At the DFT-PBEsol level, intermetallic TiTaMnIr (F-43m, No. 216) shows a calculated band gap of 0.00 eV.